When MoCrGaC (P63mc) is calculated with DFT (r2SCAN), the field gradient Vzz (Mo) is -0.46 ×10²¹ V/m², the field gradient's asymmetry (Mo) is 0.00, the quadrupole coupling size (Mo) is 0.245 MHz, the highest NQR line (Mo) is 0.073 MHz, the field gradient Vzz (Cr) is 1.68 ×10²¹ V/m² and the field gradient's asymmetry (Cr) is 0.00.